## bare monoclinic ZrO2(-111), surface Zr atom (bonded to 6 O, and to N of the adsorbate; 0.8 Å below the adsorbate-free surface's top heavy atom; one of 2 alike) beside intact adsorbed Zr(NEtMe)4, coverage 0.75 per nm²
r2SCAN on r2SCAN+rVV10 geometries results
Bader atomic charge q(Zr) in the electronic ground state: 2.63 e
Bader atomic charge q(Zr) in the core-hole final state, hole charge counted: 2.65 e
highest minus lowest initial-state Zr 3d5/2 core-level shift (CLS) among like atoms: 0.18 eV